Pt(CH$_{3}$)(CO)* dissociation into Pt(CO)* and CH$_{3}$* on Pt(111) was studied in harmonic transition-state theory on rev-vdW-DF2 (remark: this method missed its lab check on barriers), where its log10 k$_{fwd}$ (s⁻¹) at 200 °C equals 7.9, its log10 k$_{fwd}$ (s⁻¹) at 300 °C equals 8.7, its log10 k$_{fwd}$ (s⁻¹) at 400 °C equals 9.2 and its log10 k$_{b}$ (s⁻¹ per site, unit coverages) at 300 °C equals 8.0.
Within HISS, the point defect $\mathrm{Pt_{i}}$ in corundum (Al$_{2}$O$_{3}$) (M$_{tot}$ = 1 μ_B at q = -1, M$_{tot}$ = 0 μ_B at q = -2, metastable state at q = -1) (remark: one charge is never the lowest (negative U)) is found to have a ΔQ (-1/-2) of 5.79 amu^½ Å and a largest single-atom relaxation between charge states -1 and -2 of 0.76 Å.
Within ωB97X-D3(BJ), gaseous ScCl3(NMe3) (name: trichloro(trimethylamine)scandium) is found to have a Sc–Cl distance (center to ligand) of 2.305 Å, a scandium–nitrogen distance of 2.225 Å, a Cl–Sc–Cl angle of 117 ° and an angle Cl-Sc-N of 100 °.
oxygen vacancy (V_O) in amorphous gallium tin oxide with Ga:Sn = 1:1 was studied in r²SCAN (remark: a learned potential made the glass; probably too shallow; leaves out levels buried in the valence band; some of its traps are shallow in r2SCAN, and may ionise in a larger cell), where its standard deviation across sites of the occupied Kohn–Sham defect state energy, in the 0 charge state equals 0.41 eV.